Calculated properties

DFT (r2SCAN) predicts that the (110) surface of iridium vanadium oxide IrVO5 (C2/c, #15) has a workfunction of 7.9 eV.